formula  space group  system  theory  remark  result
RuB2  Pmmn  (100) surface, 8.6 Å film  GGA-PBEsol  -  density of electronic states g(E) within roughly 0.2 eV on either side of the Fermi level 0.289 states/eV per atom
CoPdNi(11$\bar{2}$0)  P3m1, trigonal  film thickness 6.6 Å  GGA-PBE  -  density of electronic states g(E) within roughly 0.2 eV on either side of the Fermi level 1.202 states/eV per atom; spin polarization ratio near the Fermi energy -68.00 %; largest single-site spin moment (m$_{max}$) 2.004 μ_B
BaFe$_{2}$S$_{3}$(1 1 0)  Cmcm, orthorhombic  film thickness 6.8 Å  GGA-PBE  doubtful  density of electronic states g(E) within roughly 0.2 eV on either side of the Fermi level 0.791 states/eV per atom
NbWSe$_{4}$  Cm, monoclinic  ultrathin sheet, 1L  rev-vdW-DF2  -  density of electronic states g(E) within roughly 0.2 eV on either side of the Fermi level 0.604 states/eV per atom
MoCo  P4/mmm, tetragonal  -  rVV10  doubtful  density of electronic states g(E) within roughly 0.2 eV on either side of the Fermi level 0.625 states/eV per atom
ordered Ta$_{0.5}$Nb$_{0.5}$Ru(1 1 0)  P4/mmm, tetragonal  film thickness 4.3 Å  GGA-PBEsol  -  density of electronic states g(E) within roughly 0.2 eV on either side of the Fermi level 0.988 states/eV per atom
Pt2Mo-type VNi$_{2}$(1 1 0)  Immm, orthorhombic  film thickness 6.1 Å  GGA-PBEsol  -  density of electronic states g(E) within roughly 0.2 eV on either side of the Fermi level 0.970 states/eV per atom
Pd4Se  P-421c  (001) surface, 11.3 Å film  r²SCAN  -  density of electronic states g(E) within roughly 0.2 eV on either side of the Fermi level 0.582 states/eV per atom
Ti$_{4}$CrFe$_{2}$Ni  R3m, rhombohedral  -  GGA-PBE  -  density of electronic states g(E) within roughly 0.2 eV on either side of the Fermi level 0.723 states/eV per atom; Voigt–Reuss–Hill shear modulus 72.37 GPa; E$_{Hill}$ 191.0 GPa; c$_{11}$ 266.4 GPa; c$_{12}$ 126.5 GPa; c$_{13}$ 135.7 GPa
ZnSiPAs(11$\bar{2}$0)  R3m, rhombohedral  film thickness 5.7 Å  DFT-LDA  -  density of electronic states g(E) within roughly 0.2 eV on either side of the Fermi level 0.326 states/eV per atom
ordered Sn$_{0.5}$Ge$_{0.5}$  P6$_{3}$mc, hexagonal  -  DFT-LDA  doubtful  density of electronic states g(E) within roughly 0.2 eV on either side of the Fermi level 0.040 states/eV per atom
NbGeCSi  P3m1, trigonal  -  PW91  -  density of electronic states g(E) within roughly 0.2 eV on either side of the Fermi level 0.347 states/eV per atom; Fermi-surface average of v$_{F}$ 5.841 10⁵ m/s
Ba$_{2}$CuO$_{3}$  Immm, orthorhombic  -  GGA-PBE  -  density of electronic states g(E) within roughly 0.2 eV on either side of the Fermi level 0.127 states/eV per atom
NiAs-type NiS(10$\bar{1}$0)  -  film thickness 6.0 Å  DFT-LDA  doubtful  density of electronic states g(E) within roughly 0.2 eV on either side of the Fermi level 0.550 states/eV per atom
ordered Hf$_{0.5}$Ti$_{0.5}$Si  -  thin film exposing the (010) face, thickness ≈ 10 Å, indices referred to the ordered cell, Nb substituted for the outermost Hf  GGA-PBE  -  density of electronic states g(E) within roughly 0.2 eV on either side of the Fermi level 0.686 states/eV per atom; spin polarization ratio near the Fermi energy -6.23 %; largest single-site spin moment (m$_{max}$) 0.107 μ_B
1T-CrTe$_{2}$  P$\bar{3}$m1, trigonal  -  DFT-LDA  -  density of electronic states g(E) within roughly 0.2 eV on either side of the Fermi level 0.542 states/eV per atom; Fermi-surface average of v$_{F}$ 4.930 10⁵ m/s; spin polarization ratio near the Fermi energy 43.55 %; largest single-site spin moment (m$_{max}$) 3.237 μ_B
AgPt$_{3}$Au$_{2}$(1 0 0)  C2, monoclinic  film thickness 9.3 Å  r²SCAN+rVV10  -  density of electronic states g(E) within roughly 0.2 eV on either side of the Fermi level 0.737 states/eV per atom
TiVCo$_{2}$Si$_{2}$(1 0 0)  Pmn2$_{1}$, orthorhombic  film thickness 3.6 Å  GGA-PBE  -  density of electronic states g(E) within roughly 0.2 eV on either side of the Fermi level 1.119 states/eV per atom
WO$_{2}$  -  thin film exposing the (110) face, approximately 10 Å thick, with S on the outermost O sites  r²SCAN  -  density of electronic states g(E) within roughly 0.2 eV on either side of the Fermi level 0.382 states/eV per atom
Nb2C  -  (10-10) film, about 8 Å thick, with W for the outermost Nb  GGA-PBEsol  -  density of electronic states g(E) within roughly 0.2 eV on either side of the Fermi level 0.749 states/eV per atom
GaAlNAs  P3m1  -  DFT-LDA  -  density of electronic states g(E) within roughly 0.2 eV on either side of the Fermi level 0.096 states/eV per atom
VWN$_{2}$(1 0 0)  Imm2, orthorhombic  film thickness 9.8 Å  r²SCAN+SOC  -  density of electronic states g(E) within roughly 0.2 eV on either side of the Fermi level 0.416 states/eV per atom
La$_{2}$PI$_{2}$  P$\bar{3}$m1, trigonal  ultrathin sheet, 1L  optB88-vdW  -  density of electronic states g(E) within roughly 0.2 eV on either side of the Fermi level 0.361 states/eV per atom
oP10-FeB$_{4}$(0 1 0)  -  film thickness 5.3 Å  GGA-PBEsol  -  density of electronic states g(E) within roughly 0.2 eV on either side of the Fermi level 0.500 states/eV per atom
TeSe  P4/mmm  -  PW91  -  density of electronic states g(E) within roughly 0.2 eV on either side of the Fermi level 0.607 states/eV per atom
AlB$_{2}$(11$\bar{2}$0)  P6/mmm, hexagonal  film thickness 6.0 Å  rev-vdW-DF2  -  density of electronic states g(E) within roughly 0.2 eV on either side of the Fermi level 0.232 states/eV per atom
Ag2InSn  P21/m  -  r²SCAN  -  density of electronic states g(E) within roughly 0.2 eV on either side of the Fermi level 0.315 states/eV per atom
orthorhombic Mo$_{2}$C(0 1 0)  -  film thickness 12.1 Å  GGA-PBE  -  density of electronic states g(E) within roughly 0.2 eV on either side of the Fermi level 0.660 states/eV per atom
TiPdGe  P-62m  -  r²SCAN  -  density of electronic states g(E) within roughly 0.2 eV on either side of the Fermi level 0.431 states/eV per atom
TiGeSi  F222  (110) surface, 4.2 Å film  DFT-LDA  -  density of electronic states g(E) within roughly 0.2 eV on either side of the Fermi level 0.512 states/eV per atom
TiPdZn$_{2}$(1 1 0)  P4/mmm, tetragonal  film thickness 8.5 Å  GGA-PBEsol  -  density of electronic states g(E) within roughly 0.2 eV on either side of the Fermi level 0.881 states/eV per atom
PtCu$_{4}$(10$\bar{1}$1)  R$\bar{3}$m, rhombohedral  film thickness 4.5 Å  revPBE  doubtful: the k-mesh, or the interpolation on it, may be too coarse  density of electronic states g(E) within roughly 0.2 eV on either side of the Fermi level 0.388 states/eV per atom